Q: What does r²SCAN shifted to the HSE06 gap give for Li₂AgRhBr₆ (R3)?
A: The refractive index at 589 nm (E ⊥ c) is 2.53 and the refractive index along the c axis at 589 nm is 2.59.

Q: What does r²SCAN+U give for Cu₂FeScO₄ (P-3m1)?
A: The mean Bader effective charge Q_B of Cu is 0.60 e, the mean Bader effective charge Q_B of Fe is 1.91 e, the mean Bader effective charge Q_B of Sc is 2.08 e and the mean Bader effective charge Q_B of O is -1.30 e.